Calculated properties

pristine am-Al2O3 surface, surface Al atom (bonded to 3 O, and to S of the adsorbate; 0.2 Å below the adsorbate-free surface's top heavy atom) beside intact adsorbed H2S, adsorbate coverage of 0.90 per nm²
functional: r2SCAN+rVV10
remark: one small patch, and a learned potential made the glass; at best metastable, as a reacted form is lower
Al-O bond length (min): 1.69 Å
longest Al–O bond: 1.80 Å
interatomic distance of the Al-S bond (substrate to adsorbate): 2.48 Å